optB88-vdW gives a sheet of SnPtSe4 (space group P2/m) (2 layers) an ionization potential of 5.8 eV.

PBEsol+D3 gives the (11-20) surface of GeSi3C3Sn (space group P3m1) (6.8 Å film) a work function of 4.5 eV.

DFT (PBEsol) predicts that the (010) facet of Zr2NiZnAl2 (space group C2/m) (3.8 Å film) has a mean distance to the nearest neighbour of 2.574 Å, a distance between the film's outermost nuclei of 2.795 Å and a shortest distance between two atoms of 2.393 Å.

DFT (PBEsol) gives the neutral Hg vacancy (VHg) (site 2 of 2) in CdHg3Se4 (space group P-42m) (under -0.5% of biaxial strain in the (001) plane, 32-atom cell, from the pure elements) a formation energy of 2.0 eV.

DFT (r2SCAN) gives a sheet of CaBiS2F an ionization potential of 5.1 eV.

SCAN predicts that the (010) surface of InGaN2 (space group Cm) (5.0 Å film) has an ionization potential of 5.6 eV.

SevenNet-l3i5 (machine-learned potential) predicts that the (010) facet of RbBSe3 (space group P2_1/c) (18.4 Å film) has a surface energy of 0.1 J/m2.

DFT (LDA) gives SnSiO4 (space group Pmmm) (remark: doubtful: it includes the strain energy of another functional's geometry) a formation energy of -2.3 eV/atom.